Computed values

Task: estimate the DFT (r2SCAN) result for BiZrO$_4$ [P$\bar{1}$].
Answer: density ρ 7.59 g/cm3, energy relative to competing phases 43 meV/atom and cohesive energy E$_c$ 5.58 eV per atom

Q: What does r2SCAN+rVV10 give for PbLa$_2$O$_2$ [I4/mmm]?
A: The density ρ is 7.18 g/cm3, the energy relative to competing phases is -37 meV/atom, the cohesive energy E$_c$ is 6.24 eV per atom and the D(E$_F$) is 0.31 per eV per atom.

Q: What does hybrid DFT (HSE06) give for MnN [R3m]?
A: The density ρ is 4.91 g/cm3 and the energy relative to competing phases is 264 meV/atom.

Q: What does DFT (r2SCAN) give for CaAl4 [I4/mmm]?
A: The density ρ is 2.35 g/cm3, the energy relative to competing phases is 1 meV/atom, the cohesive energy E$_c$ is 3.52 eV per atom and the D(E$_F$) is 0.28 per eV per atom.
Measurements on CaAl4 (phase not stated) find a density of 2.33 g/cm³ (X-ray density).

Task: estimate the r2SCAN+rVV10 result for YCu2Sb2 [Cmcm].
Answer: density ρ 7.52 g/cm3, energy relative to competing phases 36 meV/atom, cohesive energy E$_c$ 4.18 eV per atom and D(E$_F$) 0.23 per eV per atom

Q: What does DFT (r2SCAN) give for LaAuSn [P63mc]?
A: The density ρ is 9.53 g/cm3, the energy relative to competing phases is -80 meV/atom, the cohesive energy E$_c$ is 4.49 eV per atom and the D(E$_F$) is 0.11 per eV per atom.

Task: estimate the DFT (r2SCAN) result for Mg2TeSe [P-4m2].
Answer: density ρ 3.55 g/cm3, energy relative to competing phases 24 meV/atom and cohesive energy E$_c$ 3.30 eV per atom

Task: estimate the DFT (r2SCAN) result for LiSc3O4 [Pm-3m].
Answer: density ρ 4.12 g/cm3, energy relative to competing phases 17 meV/atom, cohesive energy E$_c$ 6.34 eV per atom and D(E$_F$) 0.20 per eV per atom

Task: estimate the DFT (PBEsol) result for Zr2CS MAX phase [P63/mmc].
Answer: density ρ 6.26 g/cm3, energy relative to competing phases -60 meV/atom and D(E$_F$) 0.17 per eV per atom
As measured, it has a density of 6.2 g/cm³ (theoretical density from lattice parameters).

Q: What does r2SCAN+rVV10 give for Ba5Ta4O15 [P-3m1]?
A: The density ρ is 8.04 g/cm3, the energy relative to competing phases is -55 meV/atom and the cohesive energy E$_c$ is 7.02 eV per atom.

Task: estimate the DFT (r2SCAN) result for Fe6Ga2Al [C2/m].
Answer: density ρ 7.39 g/cm3, energy relative to competing phases 35 meV/atom, cohesive energy E$_c$ 4.26 eV per atom and D(E$_F$) 0.32 per eV per atom

Task: estimate the DFT (r2SCAN) result for Sc2TaC2 [P-3m1].
Answer: density ρ 6.79 g/cm3, energy relative to competing phases -56 meV/atom, cohesive energy E$_c$ 7.01 eV per atom and D(E$_F$) 0.29 per eV per atom

Q: What does DFT (r2SCAN) give for Pb$_7$Ti$_3$O$_{20}$ [Cmmm]?
A: The density ρ is 8.20 g/cm3, the energy relative to competing phases is 43 meV/atom and the cohesive energy E$_c$ is 4.62 eV per atom.

Q: What does r2SCAN+D4 give for SiSe [R3m]?
A: The density ρ is 4.19 g/cm3 and the D(E$_F$) is 0.059 per eV per atom.

Q: What does DFT (r2SCAN) give for Pt2AlO6 [P42/mnm]?
A: The density ρ is 9.32 g/cm3, the energy relative to competing phases is -19 meV/atom, the cohesive energy E$_c$ is 4.91 eV per atom and the D(E$_F$) is 0.37 per eV per atom.

Q: What does r2SCAN+rVV10 give for Cu2MgSiTe3S [Cm]?
A: The density ρ is 4.97 g/cm3, the energy relative to competing phases is 88 meV/atom and the cohesive energy E$_c$ is 3.59 eV per atom.

Q: What does r2SCAN+rVV10 give for zincblende MgSe?
A: The density ρ is 3.29 g/cm3, the energy relative to competing phases is 24 meV/atom and the cohesive energy E$_c$ is 3.71 eV per atom.
In the lab, MgSe (cubic) shows a density of 4.2 g/cm³. In the lab, MgSe (phase not stated) shows a cohesive energy of 662 kJ/mol (heats of formation).

Task: estimate the DFT (r2SCAN) result for BiTiO4 [P-1].
Answer: density ρ 7.28 g/cm3, energy relative to competing phases 46 meV/atom and cohesive energy E$_c$ 5.24 eV per atom

Task: estimate the r2SCAN+rVV10 result for Y$_2$CoSi$_2$ [C2/m].
Answer: density ρ 5.19 g/cm3, energy relative to competing phases 19 meV/atom, cohesive energy E$_c$ 5.44 eV per atom and D(E$_F$) 0.52 per eV per atom

Task: estimate the DFT (r2SCAN) result for Li5MgIn2 [R-3m].
Answer: density ρ 3.25 g/cm3, energy relative to competing phases 6 meV/atom, cohesive energy E$_c$ 2.09 eV per atom and D(E$_F$) 0.32 per eV per atom

Q: What does DFT (r2SCAN) give for TiV$_2$C$_3$ [P$\bar{3}$m1]?
A: The density ρ is 5.54 g/cm3, the energy relative to competing phases is 42 meV/atom, the cohesive energy E$_c$ is 6.83 eV per atom and the D(E$_F$) is 0.42 per eV per atom.

Task: estimate the DFT (r2SCAN) result for PdBe$_2$ [Fddd].
Answer: density ρ 6.69 g/cm3, energy relative to competing phases 33 meV/atom, cohesive energy E$_c$ 4.31 eV per atom and D(E$_F$) 0.21 per eV per atom

Task: estimate the DFT (r2SCAN) result for TiPtZn2 [Fm-3m].
Answer: density ρ 10.81 g/cm3, energy relative to competing phases 85 meV/atom, cohesive energy E$_c$ 3.85 eV per atom and D(E$_F$) 0.56 per eV per atom

Task: estimate the DFT (r2SCAN) result for SrSc$_2$F$_8$ [C2/m].
Answer: density ρ 4.31 g/cm3, energy relative to competing phases 14 meV/atom and cohesive energy E$_c$ 5.77 eV per atom

Task: estimate the r2SCAN+rVV10 result for NaGe$_3$SbTe$_5$ [R3m].
Answer: density ρ 5.83 g/cm3 and cohesive energy E$_c$ 3.08 eV per atom

Q: What does DFT (r2SCAN) give for AcSb [Fm$\bar{3}$m]?
A: The density ρ is 7.35 g/cm3, the energy relative to competing phases is -356 meV/atom and the cohesive energy E$_c$ is 4.55 eV per atom.

Task: estimate the DFT (r2SCAN) result for ordered Mg$_{0.25}$Hg$_{0.25}$Cd$_{0.5}$Se [I$\bar{4}$2m].
Answer: density ρ 5.61 g/cm3, energy relative to competing phases 9 meV/atom and cohesive energy E$_c$ 2.61 eV per atom

Q: What does DFT (r2SCAN) give for ordered AgIn$_{0.5}$Al$_{0.5}$Te$_2$ [I$\bar{4}$]?
A: The density ρ is 5.56 g/cm3, the energy relative to competing phases is 0 meV/atom and the cohesive energy E$_c$ is 3.01 eV per atom.

Q: What does rev-vdW-DF2 give for ZrTe5 [Cmcm]?
A: The density ρ is 6.02 g/cm3, the energy relative to competing phases is -6 meV/atom and the D(E$_F$) is 0.06 per eV per atom.
When it is measured, the density is 6.079 g/cm³ (298 K, pycnometry).

Q: What does DFT (r2SCAN) give for Mg$_4$Nb$_2$O$_9$ [P$\bar{3}$c1]?
A: The density ρ is 4.39 g/cm3, the energy relative to competing phases is -16 meV/atom and the cohesive energy E$_c$ is 6.02 eV per atom.

Q: What does DFT (r2SCAN) give for GaTaO$_4$ [Pnc2]?
A: The density ρ is 8.19 g/cm3, the energy relative to competing phases is 27 meV/atom and the cohesive energy E$_c$ is 6.35 eV per atom.

Task: estimate the r2SCAN+rVV10 result for Sc$_6$Sb$_5$Te [C2/m].
Answer: density ρ 5.54 g/cm3, energy relative to competing phases -3 meV/atom, cohesive energy E$_c$ 4.67 eV per atom and D(E$_F$) 0.23 per eV per atom